Calculated properties

| compound | symmetry | system | functional | remark | result |
|---|---|---|---|---|---|
| orthorhombic Li<sub>3</sub>ClI<sub>2</sub> | Imm2, orthorhombic | +1.5% biaxial strain in the (001) plane | WC | - | energy relative to the unstrained structure 0.417 meV atom⁻¹; average in-plane normal stress (+ tensile, − compressive) 0.161 GPa |
| orthorhombic Zn<sub>7</sub>S<sub>3</sub>Te<sub>4</sub> | Imm2, orthorhombic | +1.5% shear strain between [001] and [100] | GGA-PBEsol | - | energy relative to the unstrained structure 0.615 meV atom⁻¹; σ<sub>shear</sub> 0.550 GPa |
| beta-TeO<sub>3</sub> | - | +3% uniaxial strain along [0001], other dimensions held | OFR2 | - | energy relative to the unstrained structure 8.131 meV atom⁻¹; stress along the uniaxial loading direction (positive for tension) 7.615 GPa |
| tetragonal CdSiBi<sub>2</sub> | I-42d, tetragonal | -2% uniaxial strain along [100] | DFT-LDA | - | energy relative to the unstrained structure 1.490 meV atom⁻¹; stress along the uniaxial loading direction (positive for tension) -0.710 GPa |
| 8H-SiC | - | -3% uniaxial strain along [1-100] | r2SCAN meta-GGA | - | energy relative to the unstrained structure 14.78 meV atom⁻¹; stress along the uniaxial loading direction (positive for tension) -15.33 GPa |
| tetragonal VLiBeO<sub>4</sub> | I-4, tetragonal | +2.25% biaxial strain in the (100) plane | optB88-vdW | - | energy relative to the unstrained structure 3.465 meV atom⁻¹; average in-plane normal stress (+ tensile, − compressive) 2.639 GPa |
| tetragonal ordered CaSe<sub>0.8</sub>Te<sub>0.2</sub> | I4/m, tetragonal | -3% biaxial strain in the (001) plane | GGA-PBEsol | - | energy relative to the unstrained structure 20.82 meV atom⁻¹; average in-plane normal stress (+ tensile, − compressive) -4.547 GPa |
| MoMnFeAl | P4mm | +1.2% biaxial strain in the (100) plane | MACE-MPA-0 (machine-learned potential) | - | energy relative to the unstrained structure 2.932 meV atom⁻¹; average in-plane normal stress (+ tensile, − compressive) 3.049 GPa |
| sinoite (Si<sub>2</sub>N<sub>2</sub>O) | - | -1% uniaxial strain along [001] | PET-OMat-S (machine-learned potential) | - | energy relative to the unstrained structure 1.171 meV atom⁻¹; stress along the uniaxial loading direction (positive for tension) -3.076 GPa |
| orthorhombic Zn<sub>3</sub>Se<sub>2</sub>Te | Imm2, orthorhombic | +1.5% biaxial strain in the (001) plane | Stillinger-Weber (force field) | - | energy relative to the unstrained structure 3.695 meV atom⁻¹; average in-plane normal stress (+ tensile, − compressive) 1.568 GPa |
| zinc-blende HgTe | - | +2% uniaxial strain along [111] | DFT-LDA | - | energy relative to the unstrained structure 2.167 meV atom⁻¹; stress along the uniaxial loading direction (positive for tension) 1.159 GPa |
| NiAu3 | P4/mmm | -4.5% biaxial strain in the (001) plane | MACE-MPA-0 (machine-learned potential) | - | energy relative to the unstrained structure 18.98 meV atom⁻¹; average in-plane normal stress (+ tensile, − compressive) -5.159 GPa |
| tetragonal SnHf<sub>3</sub>O<sub>8</sub> | I-42m, tetragonal | +2.4% biaxial strain in the (001) plane | PET-OMat-S (machine-learned potential) | - | energy relative to the unstrained structure 19.71 meV atom⁻¹; average in-plane normal stress (+ tensile, − compressive) 11.13 GPa |
| rhombohedral NbRb<sub>3</sub>SeTe<sub>3</sub> | R3m, rhombohedral | +1.2% biaxial strain in the (0001) plane | r2SCAN meta-GGA | - | energy relative to the unstrained structure 0.704 meV atom⁻¹; average in-plane normal stress (+ tensile, − compressive) 0.227 GPa |
| insoluble anhydrite (CaSO<sub>4</sub>) | - | +0.8% uniaxial strain along [100] | PET-OMat-S (machine-learned potential) | - | energy relative to the unstrained structure 0.244 meV atom⁻¹; stress along the uniaxial loading direction (positive for tension) 0.756 GPa |
| trigonal Hg<sub>2</sub>Cd<sub>3</sub>MgS<sub>6</sub> | P3m1, trigonal | +1.6% uniaxial strain along [11-20] | r2SCAN meta-GGA | - | energy relative to the unstrained structure 0.934 meV atom⁻¹; stress along the uniaxial loading direction (positive for tension) 0.744 GPa |
| orthorhombic VW<sub>3</sub>CN | Imm2, orthorhombic | +1.5% biaxial strain in the (010) plane | PET-MAD-S 1.6 (machine-learned potential) | - | energy relative to the unstrained structure 9.824 meV atom⁻¹; average in-plane normal stress (+ tensile, − compressive) 8.509 GPa |
| rhombohedral MgTe | R-3m, rhombohedral | +2% uniaxial strain along [11-20] | r2SCAN+D3(BJ) | - | energy relative to the unstrained structure 1.393 meV atom⁻¹; stress along the uniaxial loading direction (positive for tension) 0.674 GPa |
| trigonal Ga<sub>2</sub>Ni<sub>3</sub>Mn | P-3m1, trigonal | +1.5% biaxial strain in the (0001) plane, other dimensions held | HSE06 hybrid DFT | doubtful | energy relative to the unstrained structure 6.155 meV atom⁻¹; average in-plane normal stress (+ tensile, − compressive) 5.211 GPa |
| Y2BiO2 | I4/mmm | +2.4% biaxial strain in the (100) plane, other dimensions held | r2SCAN meta-GGA | doubtful | energy relative to the unstrained structure 10.67 meV atom⁻¹ |
| HfTe | I41md | +2.25% shear strain between [110] and [001] | GGA-PBEsol | - | energy relative to the unstrained structure 1.775 meV atom⁻¹; σ<sub>shear</sub> 1.147 GPa |
| trigonal Bi<sub>2</sub>O<sub>2</sub>S | P-3m1, trigonal | -2% biaxial strain in the (0001) plane | GGA-PBEsol | - | energy relative to the unstrained structure 7.210 meV atom⁻¹; average in-plane normal stress (+ tensile, − compressive) -3.173 GPa |
| villiaumite (NaF) | - | -1.5% biaxial strain in the (111) plane | GGA-PBEsol | - | energy relative to the unstrained structure 2.034 meV atom⁻¹; average in-plane normal stress (+ tensile, − compressive) -1.498 GPa |
| monoclinic Sn<sub>2</sub>BaTl<sub>2</sub>Te<sub>4</sub> | C2/m, monoclinic | +3% uniaxial strain along [010], other dimensions held | MACE-MPA-0 (machine-learned potential) | - | energy relative to the unstrained structure 3.791 meV atom⁻¹; stress along the uniaxial loading direction (positive for tension) 1.017 GPa |